Si-site Sb substitution at the coincidence interface joining tetragonal MoSi₂(110) to Ti(0001), interfacial solute density of one atom per 0.71 nm², 4:9 surface cells in coincidence at 0.1°, titanium layer strained by 2.8% and 2.5% by r2SCAN meta-GGA (remark: not checked against measurements; an idealized interface, with no sites tried inside the Ti; a lower structure may exist; a lower, rearranged form isn't counted; the conductor would break within itself first) → free-surface segregation energy from a substitutional site in bulk MoSi2 (negative if bound) (solute on the MoSi2 fracture surface) -2.46 eV
β-Si₃N₄(0001) with 6.0 × 10^14 cm⁻² NH₂ and 6.0 × 10^14 cm⁻² NH, etch step (*N)SiF3 + HF(g) → *NH + SiF4(g) (HF breaking the last Si-N back bond; once the site has reacted with 2 HF; the site also has a dative bond), lateral cell area of 1.50 nm² by ωB97M-V//r²SCAN+rVV10 with a CCSD(T) cluster correction (remark: not checked against measurements; other bonds change too; the reference surface relaxed to a lower form) → adsorption energy before reaction (negative if bound) -0.66 eV, reaction energy (from the separated reactants to the separated products) -0.69 eV
quartz (silica) (No. 154), B_Si-Naᵢ associate, charge +1, spin 1/2, about C1 symmetry, nucleus: O with 2 Si at 1.60 to 1.62 Å, 2.5 Å from the atom with the most spin by DD-PBE0 on HSE06 geometries (remark: not fully relaxed) → isotropic ¹⁷O hyperfine coupling a -17.8 MHz, axial ¹⁷O hyperfine coupling b (A∥ = a + 2b) -8.07 MHz, quadrupole coupling eQVzz/h of ¹⁷O -5.13 MHz, net spin on the atom (in its Voronoi cell) 0.040 electrons
4H-silicon carbide, P_C-P_Si associate, at the h site of C and the k site of Si, spin moment 0 μB in charge state +2 and 1 μB in charge state +1 by HISS (remark: one charge is never the lowest (negative U); the pair isn't bound at some charges; this method missed its lab check) → transition level above valence band (+2/+1) 2.88 eV, transition level below conduction band (+2/+1) 0.80 eV
corundum (aluminum oxide), point defect Ruᵢ, charge +3, spin 1/2, about C1 symmetry, nucleus: Al with 6 O at 1.85 to 1.99 Å, 3.37 Å from the atom with the most spin, the higher in isotropic coupling's size of 2 such by PBEsol on HSE06 geometries (remark: the isotropic part lacks core polarization) → isotropic ²⁷Al hyperfine coupling a 11.5 MHz, axial ²⁷Al hyperfine coupling b (A∥ = a + 2b) 1.54 MHz
clean GaAs(110) surface, reaction Zn (adatom) + Ga (top layer) → Zn (top layer) + Ga (adatom) (incorporation of an adatom), 1.35 nm² slab cell by r²SCAN+rVV10 → Bader charge of the Zn atom (as an adatom) 0.25 e, Bader charge of the Zn atom (in the top layer) 0.56 e
aq. H₂O₂ oxidation of SiH₂(GeH₃)-GeH₃ (Si-Ge bond, SiGe cluster model), etchant 1 mol dm⁻³, 1 additional explicit solvent water, single-step oxidation by PBE0-D3(BJ)/SMD//B3LYP-D4 (remark: this method missed its lab check; the change with temperature is unreliable; ωB97M-V's barriers for Ge and SiGe are far above those from measured etch rates) → log10 of the Eyring rate per bond in s⁻¹ (80 °C, 1 mol/L of etchant) -9.5
Bi-doped GaN (P63mc, 6.25% of N sites substituted, 2.7×10²¹ cm⁻³), periodically doped with neutral impurities, r2SCAN cell parameters from before doping, excluding SOC by LAK on r²SCAN geometries (remark: not checked against measurements; the doped cell is a semimetal) → theoretical mean energy of the third-lowest impurity band in the gap (above the valence band edge) 2.14 eV, theoretical bottom of the third-lowest impurity band in the gap (above the valence band edge) 1.28 eV, theoretical top of the third-lowest impurity band in the gap (above the valence band edge) 2.79 eV, filling of the third-lowest impurity band in the gap 100 %, share on Bi of the third-lowest impurity band in the gap 38 %, share on Bi's neighbors of the third-lowest impurity band in the gap 25 %
β-gallium(III) oxide (No. 12), point defect P_O, at the O site with 4 Ga neighbors (average distance 2.01 Å), spin moment 1 μB in the +4 charge state and 0 μB in the +3 charge state by DD-r²SCAN (remark: it has rearranged away from the named sites; one charge is never the lowest (negative U); the same atoms are lower as another defect; an unsure charge correction; one vibration describes it poorly; such values missed their lab check) → Huang Rhys factor (charge +4, from the geometry of charge +3) 45, effective phonon energy (charge +4, along the +4/+3 configuration coordinate) 27 meV, Huang Rhys factor (charge +3, from the geometry of charge +4) 64, effective phonon energy (charge +3, along the +4/+3 configuration coordinate) 28 meV, emission width at 0 K (electron capture at charge +4) 0.42 eV
amorphous In-Ga-Zn oxide (In:Ga:Zn = 3:2:1), O atom (bonded to 1 In, 1 Ga and 1 Zn; to 1 In, 1 Ga and 2 Zn without the defect; 3.68 Å from the defect) at interstitial H (charge +1; as a hydroxyl; nearest metals Ga at 2.5 Å, In at 2.6 Å, Ga at 2.6 Å, In at 2.7 Å and In at 2.8 Å) by HSE06 on r²SCAN geometries (remark: such values missed their lab check; a learned potential made the glass) → quadrupole coupling C_Q of ¹⁷O 4.60 MHz
isolated Ag adatom at the B-type step (triangular microfacet) on Mg(0001) by DFT (PBEsol) (remark: the same calculation in r2SCAN+rVV10 missed its lab check on barriers; the adatom is metastable, as it's lower once it enters or rearranges the surface) → hopping barrier on the upper terrace 0.025 eV, hopping barrier along the step's foot 0.264 eV, barrier for descending the step by a hop, from its upper edge 0.301 eV, Ehrlich-Schwoebel barrier by a hop (descent saddle less terrace saddle) 0.187 eV, barrier for descending the step by exchange, from its upper edge 0.005 eV, Ehrlich-Schwoebel barrier by exchange (descent saddle less terrace saddle) -0.110 eV
Ge–Ge bond-breaking reaction of N(CH₃)₄⁺/OH⁻ with GeH(GeH₃)(OH)-GeH₃, a cluster model for germanium, in water, associative mechanism, 3 additional explicit waters, preformed etchant complex at 1 mol/L by PBE0-D3(BJ)/SMD//B3LYP-D4 (remark: this method missed its lab check) → Gibbs energy of the reactant complex relative to the separated reactants (25 °C) 3.4 kJ/mol, Gibbs energy of the first transition state relative to the separated reactants (Ge-O forms and H transfer, 25 °C) 34.5 kJ/mol, Gibbs energy of the first intermediate relative to the separated reactants (adduct, 25 °C) 27.2 kJ/mol, Gibbs energy of the second intermediate relative to the separated reactants (with the bond broken and a new group on the center, 25 °C) 48.4 kJ/mol, Gibbs energy of the third transition state relative to the separated reactants (H transfer, 25 °C) 66.3 kJ/mol, Gibbs energy of the product complex relative to the separated reactants (25 °C) 13.4 kJ/mol
AlH2(iPr-amd) adsorbed on Al-terminated NiAl(100), iPr-amd: N,N'-diisopropylacetamidinate by detailed balance with unit sticking on r²SCAN+rVV10//rev-vdW-DF2 (remark: the same calculation in rev-vdW-DF2 missed its lab check on binding energies; some starts fell apart, so it may be short-lived) → log10 of the desorption rate constant in s⁻¹ (200 °C) -14.7, log10 of the desorption rate constant in s⁻¹ (300 °C) -8.5, log10 of the desorption rate constant in s⁻¹ (400 °C) -4.2
MgO (Fm-3m), B on Mg's site next to N on O's site, charge -1, spin 1/2, about Cs symmetry, nucleus: N with 1 B at 1.42 Å and 5 Mg at 2.09 to 2.21 Å, part of the defect, 1.42 Å from the atom with the most spin by HSE06 hybrid DFT (remark: this charge is never the stable one) → isotropic ¹⁴N hyperfine coupling a 23.1 MHz, axial ¹⁴N hyperfine coupling b (A∥ = a + 2b) 3.18 MHz, quadrupole coupling eQVzz/h of ¹⁴N -1.01 MHz, field-gradient asymmetry η 0.08, net spin on the atom (in its Voronoi cell) 0.046 electrons, net s spin on the atom (in its PAW sphere) 0.007 electrons
fluorinated wurtzite ZnO(10-10), with 11.9 F per nm², O atom (bonded to H and C; donating an H bond to F) of intact adsorbed HCOOH, coverage 0.75 per nm² by HSE06 ΔSCF on r²SCAN+rVV10 geometries (remark: not checked against measurements; the surface is metastable, as it has a lower form; at best metastable, as a reacted form is lower) → core-level O 1s binding-energy shift (relative to O bonded to H and C in gaseous HCOOH) -0.19 eV
the reaction Cu(P(CH3)3)(Cp)* → Cu(Cp)* + P(CH3)3* on Al/Cu-terminated η2-CuAl(001) (axes b < c < a) by RPBE//rev-vdW-DF2 (remark: this method puts whole depositions too far uphill) → reaction energy (each species adsorbed separately) -0.73 eV
bare (111)-oriented platinum surface, ordered monolayer of the phosphonic acid C6H2F5O3P (R-PO(OH)2 → RPO3H* + ½ H2, R = pentafluorophenyl), coverage 4.28 molecules nm⁻², 2 per surface cell by optB88-vdW on rev-vdW-DF2 geometries (remark: not checked against measurements) → reaction energy per molecule (from the uncoated surface and the gas, negative if favourable) -1.43 eV
Al₈SbAs₇ (No. 216), point defect Liᵢ, atomically ordered alloy by DD-RSH-CAM → distance from the Li atom to its nearest neighbour, As (charge +1) 2.48 Å
a-InGaO (In:Ga = 2:1), O atom (bonded to 2 In and 1 Ga at 1.87 to 2.08 Å), undefected host, quenched structure no. 4 by HSE06 on r²SCAN geometries (remark: such values missed their lab check; a learned potential made the glass) → quadrupole coupling C_Q of ¹⁷O 5.35 MHz
amorphous 1:1:4 indium-gallium-zinc oxide, Zn atom (bonded to 4 O; to 5 O without the defect; 2.46 Å from the defect) at an O vacancy holding one H (charge +1; as H on metal; the missing O was bonded to 2 Ga and 2 Zn; nearest metals Ga at 1.8 Å, Ga at 1.9 Å, Zn at 2.5 Å, Zn at 2.7 Å and Zn at 3.3 Å) by HSE06 on r²SCAN geometries (remark: such values missed their lab check; a learned potential made the glass; includes a lasting rearrangement of the glass) → quadrupole coupling C_Q of ⁶⁷Zn -13.5 MHz
interstitial N at the (112)[1-10] symmetric tilt grain boundary in θ-CuAl2, 1.21 solute atoms per nm² by PBEsol + Landauer transport (remark: the same calculation in r2SCAN missed its lab check on pure metals' clean boundaries; may include another fault beside the boundary; a lower structure may exist; may not be converged) → specific resistance added to the clean boundary's 0.142 fΩ m², specific resistance 0.658 fΩ m², mean electron reflection probability 40.3 %, Landauer conductance per area 0.6132 ×10¹⁵ S/m²
the gas-phase ligand exchange HfF4 + SnCl4 → HfClF3 + SnCl3F by ωB97X-D3(BJ) → Hf-F distance (reacting bond in the first reactant) 1.90 Å, Hf-F Mayer bond order (reacting bond in the first reactant) 0.98, Hirshfeld charge on the Hf in the first reactant 1.07 e, Sn-Cl distance (reacting bond in the second reactant) 2.28 Å, Sn-Cl Mayer bond order (reacting bond in the second reactant) 1.04, Hirshfeld charge on the Sn in the second reactant 0.56 e
cubic diamond (carbon), Sn_C-V_C associate, charge -1, spin 1/2, about C2h symmetry, nucleus: Sn with 6 C at 2.08 to 2.09 Å, part of the defect, 2.09 Å from the atom with the most spin by HSE06 hybrid DFT (remark: the isotropic part lacks core polarization) → isotropic ¹¹⁹Sn hyperfine coupling a 996 MHz, axial ¹¹⁹Sn hyperfine coupling b (A∥ = a + 2b) -17.2 MHz
rhombohedral LAO (No. 167), point defect N_O, spin-polarized, total moment 1 μB at charge state +2 and 2 μB at charge state +1, not the lowest-energy structure but a metastable one at charge state +1 by HISS (remark: one charge is never the lowest (negative U); from an extrapolated curve; such barriers missed their lab check, and real ones can be far lower) → classical capture barrier from the configuration-coordinate curves (electron capture at charge +2) 0.08 eV, Marcus capture barrier (electron capture at charge +2) 0.08 eV, Marcus capture barrier (hole capture at charge +1) 2.15 eV
rhombohedral antimony(III) telluride (No. 166), point defect Ca_Sb by DD-RSH-CAM + a hydrogenic model with r²SCAN's band mass (remark: an unsure finite-size correction; spin-orbit coupling matters here, and is left out; this method missed its lab check) → transition level above valence band (0/-1) 0.00 eV, transition level below conduction band (0/-1) 0.28 eV
reaction RuCp2* → Ru(Cp)* + (Cp)* on Al-terminated RuAl(100) precovered with 22.3 Ru per nm², simulation cell of 1.61 nm² in the surface plane by r²SCAN+rVV10//rev-vdW-DF2 (remark: the same calculation in rev-vdW-DF2 missed its lab check on clean surfaces' barriers; may include the slab's own magnetism; an adsorbate's ring lies on the surface, and has nearly left its metal; it may split as it lands; the program warned about an electronic state; the search may have missed a lower arrangement of the layer) → activation barrier from the adsorbed reactant 0.11 eV
a-HfO₂ with F coverage of 6.7 nm⁻², surface Hf atom (bonded to 5 O and F, and to F of the adsorbate; 3.2 Å below the adsorbate-free surface's top heavy atom; one of 2 alike) beside reacted XeF2 (split into Xe (with no bond to the surface) and 2 × F (on Hf)), adsorbed at an areal density of 0.84/nm² by HSE06 ΔSCF on r²SCAN+rVV10 geometries (remark: its lab check passed, but had no case like this; one small patch, and a learned potential made the glass; the surface is metastable, as it has a lower form; other products may be lower; less sure for a transition metal in a compound) → core-level Hf 4f7/2 binding-energy shift (relative to the substrate's own line) 0.43 eV
bare Rh(111), band of the bend of CH bonded to two C and Co (mixed with the C-C stretch of CH bonded to two C and Co; the highest in wavenumber of 6 such; 2 modes per cell) at the reacting site after the step CoCp(CO)2 → Co(C5H5)(CO)* + CO*, 1.0 nm² cell by r²SCAN+rVV10 (remark: such values missed their lab check in r2SCAN+rVV10; the product may have lower forms) → harmonic wavenumber (intensity-weighted mean) 1438 cm-1, harmonic wavenumber with D in place of H 1322 cm-1
rutile TiO2 (P42/mnm), Os on Ti's site, net spin 0 μB at charge +4 and 1 μB at charge +3 by HISS (remark: an unsure charge correction; depends on the cell's size; this method missed its lab check) → transition level above valence band (+4/+3) 0.78 eV, transition level below conduction band (+4/+3) 3.38 eV
H* on O-precovered, Si-terminated tetragonal WSi₂(112) (12.1 O/nm²), simulation cell of 1.24 nm² in the surface plane by rev-vdW-DF2 (remark: the surface itself rearranges; the layer rearranges into a higher form than its reference, and a lower one may exist; may include a further rebuilding of the surface) → net Bader charge on the adsorbate -0.28 e, work function change on adsorption 0.03 eV, highest harmonic wavenumber of the adsorbate 1754 cm-1
amorphous 2:3:1 indium-gallium-zinc oxide, O atom (bonded to 1 In and 2 Ga; 3.36 Å from the defect) at interstitial H (charge +1; as a hydroxyl; nearest metals Zn at 2.3 Å, Ga at 2.6 Å, In at 2.6 Å, In at 2.7 Å and Ga at 2.9 Å) by LAK on r²SCAN geometries (remark: such values missed their lab check; a learned potential made the glass) → quadrupole coupling C_Q of ¹⁷O 4.50 MHz
bare (111) surface of cubic bixbyite Y₂O₃, etch step *OH + *OH → *O + H2O(g) (H2O forming from OH and a neighbouring OH; once the site has reacted with 2 HBr), periodic slab with a lateral area of 1.94 nm² by rev-vdW-DF2//r²SCAN+rVV10 (remark: not checked against measurements; a better way to the gas may need less) → desorption energy of the gaseous product 1.29 eV